DFT results

Formula	Space group	System	Method	Remark	Orientationally averaged effective hole mass (harmonic average) [m0]
PbH4	C2/c	at 2 GPa	r2SCAN+rVV10	doubtful	0.898
Al2Ge2O7	P43212	-	PBEsol	doubtful	1.833